{"compound": "gold(I) fluoride (AuF)", "space_group": "No. 11", "method": "r²SCAN+rVV10", "elastic tensor component C11 [GPa]": 35.9, "elastic tensor component C12 [GPa]": 61.1, "elastic tensor component C13 [GPa]": 35.3, "elastic tensor component C22 [GPa]": 202, "elastic tensor component C23 [GPa]": 75.6, "elastic tensor component C33 [GPa]": 82.6}
{"compound": "MgNi4Sn6", "space_group": "No. 121", "method": "r²SCAN", "L* value": 79, "a* value": -1, "b*": 3, "chroma C*": 3}
{"compound": "KTlGe2O6", "space_group": "No. 15", "method": "r²SCAN", "convex hull distance ΔE_hull [meV per atom]": 22, "cohesive energy [eV atom⁻¹]": 4.39, "D_calc [g/cm^3]": 5.76, "formation enthalpy with spin-orbit coupling [eV atom⁻¹]": -1.610}
{"compound": "Ni2PdCu9", "space_group": "No. 123", "method": "r²SCAN", "reflectivity for light of wavelength 450 nm [%]": 60, "reflectivity for light of wavelength 550 nm [%]": 62, "reflectivity for light of wavelength 633 nm [%]": 64, "reflectivity for light of wavelength 650 nm [%]": 64}
{"compound": "BiSn4TeSe2", "space_group": "No. 10", "method": "r²SCAN+rVV10", "number of electrons in occupied 6s states per Bi atom": 1.7, "centroid of the occupied Bi 6s PDOS (EF = 0) [eV]": -10.71, "number of electrons in occupied 6p states per Bi atom": 3.4, "centroid of the occupied Bi 6p PDOS (EF = 0) [eV]": -2.49, "number of electrons in occupied 5s states per Sn atom": 1.8, "centroid of the occupied Sn 5s PDOS (EF = 0) [eV]": -6.28}
{"compound": "Sr2Pt4In3Ge", "space_group": "No. 115", "method": "r²SCAN", "density of electronic states at εF [per eV per atom]": 0.42}
{"compound": "Cs3Th2PuSe6", "space_group": "No. 12", "method": "r²SCAN+rVV10", "number of electrons in occupied 5f states per Pu atom": 5.7, "centroid of the occupied Pu 5f PDOS (EF = 0) [eV]": -0.63, "number of electrons in occupied 4p states per Se atom": 4.7, "centroid of the occupied Se 4p PDOS (EF = 0) [eV]": -3.94}
{"compound": "SrZnBiH", "space_group": "No. 156", "method": "r²SCAN+SOC", "valence-band spin splitting Δv [meV]": 0.00, "conduction-electron spin splitting [meV]": 10, "conduction-band spin-splitting constant α [eV Å]": 1.1}
{"compound": "CuInZrSe3", "space_group": "No. 11", "method": "r²SCAN", "band gap pressure coefficient [meV/GPa]": -133, "computed ∂Eg/∂(ln V) [eV]": 4.59, "computed volume deformation potential of the minimum direct band gap [eV]": 4.00, "K [GPa]": 34.4}
{"compound": "C4H2O4N2", "space_group": "No. 14", "method": "r²SCAN+rVV10", "elastic tensor component C44 [GPa]": 17.2, "elastic tensor component C55 [GPa]": 10.5, "elastic tensor component C66 [GPa]": 37.8, "elastic tensor component C15 [GPa]": 4.4, "elastic tensor component C25 [GPa]": -4.9, "elastic tensor component C35 [GPa]": -0.2}
{"compound": "RbPbMn2Br8", "space_group": "No. 147", "method": "r²SCAN+U+rVV10", "net magnetic moment μ [Bohr magnetons per atom]": 0.8}
{"compound": "C17H19NO2", "space_group": "No. 4", "method": "r²SCAN+rVV10", "convex hull distance ΔE_hull [meV per atom]": 139, "cohesive energy [eV atom⁻¹]": 4.93, "D_calc [g/cm^3]": 1.38}
{"compound": "Hf3Co4Zn", "space_group": "No. 166", "method": "r²SCAN", "volume per atom [Å3/atom]": 15}
{"compound": "Cs3(SeO4)2", "space_group": "C2", "method": "r²SCAN shifted to the HSE06 gap", "computed blueshift of the absorption onset from the bandgap [eV]": 0.00, "lowest photon energy with direct absorption coefficient α_dir ≥ 10 μm⁻¹ [eV]": 2.17, "direct optical absorption coefficient α at λ = 589 nm [per μm]": 0.00, "ideal solar conversion efficiency of a 0.5 micron thick PV cell without phonon-assisted absorption [%]": 14.9}
{"compound": "zirconium disulfide (ZrS2)", "space_group": "No. 11", "method": "r²SCAN", "average net Bader charge per Zr atom [e]": 2.18, "average net Bader charge per S atom [e]": -1.09}
{"compound": "Ra2Cd(PO4)(P2O7)", "space_group": "Imm2", "method": "r²SCAN", "net magnetic moment μ [Bohr magnetons per atom]": 0.1}
{"compound": "chromium antimony trisulfide (CrSbS3)", "space_group": "No. 62", "method": "r²SCAN+rVV10", "Pugh's ratio B/G": 1.51, "longitudinal acoustic velocity [km/s]": 4.58, "vt [km/s]": 2.71, "average elastic wave velocity vm [km/s]": 3.01, "Debye temperature (ΘD) [K]": 328, "glass limit of κ_lat [W m⁻¹ K⁻¹]": 0.75}
{"compound": "Li2Pb3HfS6", "space_group": "No. 12", "method": "r²SCAN shifted to the HSE06 gap", "index of refraction for a-polarized light (589 nm)": 3.08, "RI at 589 nm (along b)": 3.09, "n(589 nm, E ⊥ ab)": 3.43}
{"compound": "Cs3La3CeS8", "space_group": "No. 166", "method": "r²SCAN+rVV10 shifted to the HSE06 gap", "long-wavelength refractive index": 2.10, "optical permittivity ε_opt": 4.42, "refractive index at a wavelength of 589 nm": 2.23, "long-wavelength refractive-index anisotropy": 0.139, "589 nm birefringence": 0.196, "lowest photon energy with direct absorption coefficient α_dir ≥ 1 μm⁻¹ [eV]": 2.75}
{"compound": "NpAmO3", "space_group": "No. 62", "method": "r²SCAN+U", "size of the spin moment per neptunium atom with spin-orbit interaction included [μ_B]": 2.69, "size of the spin moment per americium atom with spin-orbit interaction included [μ_B]": 5.78, "total spin mag. moment incl. SO coupling [μB per formula unit]": 9.72}
{"compound": "SrAlIO6", "space_group": "No. 163", "method": "r²SCAN", "number of electrons in occupied 3p states per Al atom": 0.7, "occupied Al 3p band center relative to the valence band maximum [eV]": -3.49, "number of electrons in occupied 5p states per I atom": 1.5, "occupied I 5p band center relative to the valence band maximum [eV]": -5.58, "number of electrons in occupied 2p states per O atom": 5.0, "occupied O 2p band center relative to the valence band maximum [eV]": -1.90}
{"compound": "Mg4NiAg", "space_group": "No. 123", "method": "r²SCAN", "N_3d(EF) of Ni in states/(eV·Ni atom)": 0.67, "N_4d(EF) of Ag in states/(eV·Ag atom)": 0.028}
{"compound": "AgIrF5", "space_group": "C2/c", "method": "r²SCAN", "CBM effective mass [m0]": 13.00}
{"compound": "Y3Au4In2", "space_group": "No. 38", "method": "r²SCAN", "L* value": 79, "a* value": 0.00, "b*": 5, "chroma C*": 5}